Computed values

We ran r2SCAN on tetragonal Si3SnSr2Zn4 in No. 115 and found that its crystallographic density Dx is 5.23 g/cm^3.
We ran r2SCAN on tetragonal Ga4Ge3MgSr2 in No. 115 (remark: elastically unstable) and found that its crystallographic density Dx is 5.16 g/cm^3.
When orthorhombic F2OSi in No. 57 is calculated with r2SCAN+rVV10 (remark: elastically unstable), the crystallographic density Dx is 2.63 g/cm^3.
We ran r2SCAN on rhombohedral Ga6Zn7 in No. 166 and found that its crystallographic density Dx is 6.85 g/cm^3.
We ran r2SCAN on tetragonal Ba4Ca4Sr5 in No. 87 and found that its crystallographic density Dx is 2.66 g/cm^3.
We ran r2SCAN on In14GaSn in P4/mmm (remark: elastically unstable) and found that its crystallographic density Dx is 7.20 g/cm^3.
We ran r2SCAN on tetragonal ScSnV in No. 129 (remark: elastically unstable) and found that its crystallographic density Dx is 5.77 g/cm^3.
We ran r2SCAN on tetragonal Al4La2NiPt3 in No. 115 (remark: elastically unstable) and found that its crystallographic density Dx is 8.94 g/cm^3.
When rhombohedral AgF3Ni in No. 167 is calculated with r2SCAN+U, the crystallographic density Dx is 6.10 g/cm^3.
When tetragonal FePt3Zn2 in No. 123 is calculated with r2SCAN (remark: elastically unstable), the crystallographic density Dx is 15 g/cm^3.
We ran r2SCAN on Ba2Au3In4Sn in P-4m2 and found that its crystallographic density Dx is 8.85 g/cm^3.
We ran r2SCAN on cubic Ca8N in No. 225 and found that its crystallographic density Dx is 1.73 g/cm^3.
We ran r2SCAN+rVV10 on monoclinic BiIn2PdS6 in No. 11 (remark: elastically unstable) and found that its crystallographic density Dx is 4.96 g/cm^3.
When monoclinic AuGa2Mg2 in No. 12 is calculated with r2SCAN, the crystallographic density Dx is 6.73 g/cm^3.
When orthorhombic Mg6Pt5 in No. 65 is calculated with r2SCAN (remark: elastically unstable), the crystallographic density Dx is 10.1 g/cm^3.
We ran r2SCAN on monoclinic CoGa2La3 in No. 15 and found that its crystallographic density Dx is 6.52 g/cm^3.
We ran r2SCAN on Mn in C2/m and found that its crystallographic density Dx is 6.21 g/cm^3. Experiment gives Mn (I-43m) a density of 7.3 g/cm³ (near STP).
We ran r2SCAN on monoclinic O5RhS in No. 15 and found that its crystallographic density Dx is 4.48 g/cm^3.
When SrCaMn2O6 in I-42m is calculated with r2SCAN+U, the crystallographic density Dx is 5.20 g/cm^3.
When monoclinic MgO8V3 in No. 8 is calculated with r2SCAN+U, the crystallographic density Dx is 3.69 g/cm^3. When MgO8V3 (orthorhombic) is measured, the density is 3.39 g/cm³ (observed density).
When ZrCo4Zn in F-43m is calculated with r2SCAN, the crystallographic density Dx is 8.37 g/cm^3.
When Ta5VW4 in P4/mmm is calculated with r2SCAN, the crystallographic density Dx is 16.8 g/cm^3.
We ran r2SCAN on orthorhombic Au2SnZn in No. 59 (remark: elastically unstable) and found that its crystallographic density Dx is 11.9 g/cm^3.
We ran r2SCAN on orthorhombic MgRu6Ta5 in No. 71 and found that its crystallographic density Dx is 13.7 g/cm^3.
We ran r2SCAN on rhombohedral Pt8SnSr3 in No. 160 and found that its crystallographic density Dx is 13.7 g/cm^3.
When monoclinic Bi2RhS4 in No. 12 is calculated with r2SCAN, the crystallographic density Dx is 6.82 g/cm^3.
We ran r2SCAN on tetragonal AlZn7 in No. 139 and found that its crystallographic density Dx is 6.89 g/cm^3.
When tetragonal Ni2Ti in No. 139 is calculated with r2SCAN (remark: elastically unstable), the crystallographic density Dx is 7.52 g/cm^3.
We ran r2SCAN on La8S in P-62m and found that its crystallographic density Dx is 6.03 g/cm^3.
When La2AuSb4 in P-4m2 is calculated with r2SCAN+rVV10, the crystallographic density Dx is 7.91 g/cm^3.
When Ag3InHfTe4 in P-43m is calculated with r2SCAN+rVV10 (remark: elastically unstable), the crystallographic density Dx is 6.13 g/cm^3.
When SrPd2GaSb in P4/nmm is calculated with r2SCAN, the crystallographic density Dx is 7.56 g/cm^3.